Computed values

transition-state theory on rev-vdW-DF2//r2SCAN+rVV10 gives the reaction Si2Cl6 → Si(SiCl3)Cl2* + Cl* at a full inhibitor layer of (dimethylamino)trimethylsilane (bound by SiMe3(NMe2) → SiC5H14N* + ½ H2; 2.0 per nm²) on W (110), bare (10 Pa gas pressure, 1.48 nm² cell) (remark: not checked against measurements; from a constrained structure, not a true saddle; other bonds change too; the inhibitors move aside, over an unknown barrier; the top may be a constrained point on the way into the layer; with estimated vibrations) a log10(k_−1/s⁻¹) for the reverse step at 400 °C of -16.1.